compound & symmetry & method & density of states within about 0.4 eV of the Fermi level [states/eV per atom] \\
\hline
S & P4/mmm & r²SCAN+rVV10 & 0.471 \\
CoNi2B3 & Amm2 & r²SCAN & 0.373 \\